DFT-r2SCAN gives trigonal Co$_{8}$Ir$_{15}$Zn$_{9}$ (P3m1) a bulk modulus of 245 GPa.

DFT-r2SCAN gives monoclinic Ca$_{2}$MnN$_{2}$ (C2/m) a bulk modulus of 85 GPa.

DFT-r2SCAN gives rhombohedral Mo$_{6}$Se$_{7}$ (R3) a bulk modulus of 27 GPa.

r²SCAN+rVV10 predicts that tetragonal Hg$_{5}$Cd$_{5}$Te$_{2}$S$_{8}$ (P-4) has a bulk modulus of 57 GPa.

DFT-r2SCAN predicts that tetragonal CoNi$_{8}$ (I4/mmm) has a bulk modulus of 223 GPa.

DFT-r2SCAN gives CaTe (F-43m) a bulk modulus of 27 GPa. Experiment gives CaTe (rock-salt, Fm-3m) a bulk modulus of 42 GPa.

DFT-r2SCAN gives MoTeO6 (R-3) a bulk modulus of 78 GPa.

DFT-r2SCAN predicts that monoclinic Fe$_{3}$Al$_{4}$ (C2/m) has a bulk modulus of 132 GPa.

DFT-r2SCAN predicts that trigonal NiTi$_{4}$Te$_{8}$ (P3m1) has a bulk modulus of 41 GPa.

r²SCAN+rVV10 predicts that tetragonal BaAl$_{2}$Se$_{4}$ (I-4) has a bulk modulus of 31 GPa.

DFT-r2SCAN gives BeZn5P4 (Pmmn) a bulk modulus of 80 GPa.

DFT-r2SCAN gives monoclinic PrNdF$_{6}$ (C2) a bulk modulus of 122 GPa.

DFT-r2SCAN gives monoclinic Pd$_{5}$Cd (C2/m) a bulk modulus of 161 GPa.

DFT-r2SCAN gives trigonal BiZnAsO$_{6}$ (P-31c) a bulk modulus of 165 GPa.

DFT-r2SCAN gives Ca2As2O5 (Pnma) a bulk modulus of 64 GPa.

DFT-r2SCAN predicts that hexagonal Sc$_{2}$Zr$_{2}$Mn$_{3}$Fe$_{3}$Ru$_{2}$ (P-6m2) has a bulk modulus of 115 GPa.

r²SCAN+rVV10 predicts that GaTeI (Pnma) has a bulk modulus of 19 GPa.

DFT-PBEsol predicts that trigonal MgSi$_{4}$C$_{4}$O (P3m1) has a bulk modulus of 202 GPa.

r²SCAN+rVV10 gives monoclinic W$_{2}$SiS$_{6}$ (P2) a bulk modulus of 33 GPa.

DFT-r2SCAN gives cubic BaB$_{6}$O$_{10}$ (P2$_{1}$3) a bulk modulus of 50 GPa.

DFT-r2SCAN predicts that tetragonal Y$_{3}$O$_{3}$TeI (P4/nmm) has a bulk modulus of 40 GPa.

r²SCAN+U predicts that rhombohedral Ca$_{4}$Fe$_{14}$O$_{25}$ (R32) has a bulk modulus of 148 GPa.

DFT-r2SCAN gives tetragonal Mn$_{3}$ZnGa$_{4}$ (P4/mmm) a bulk modulus of 91 GPa.

DFT-r2SCAN predicts that rhombohedral CoSi$_{4}$ (R-3m) has a bulk modulus of 132 GPa.

DFT-r2SCAN gives tetragonal Lu$_{3}$Si$_{6}$N$_{11}$ (P4bm) a bulk modulus of 149 GPa.

r²SCAN+rVV10 gives orthorhombic ordered MoTe$_{1.5}$Se$_{0.5}$ (Cmce) a bulk modulus of 40 GPa.

DFT-r2SCAN gives trigonal ScAl$_{3}$SiC$_{4}$ (P3m1) a bulk modulus of 181 GPa.

DFT-r2SCAN gives monoclinic PdIrO$_{4}$ (P2/m) a bulk modulus of 200 GPa.

DFT-r2SCAN predicts that hexagonal Sc$_{3}$SiB$_{4}$ (P-6m2) has a bulk modulus of 154 GPa.

DFT-PBEsol predicts that VNi2Be (P63/mmc) has a bulk modulus of 202 GPa.

DFT-r2SCAN predicts that cubic Ag$_{7}$PSe$_{6}$ (P2$_{1}$3) has a bulk modulus of 42 GPa.

DFT-r2SCAN predicts that triclinic NaZn$_{6}$TlGe$_{8}$As$_{16}$ (P1) has a bulk modulus of 63 GPa.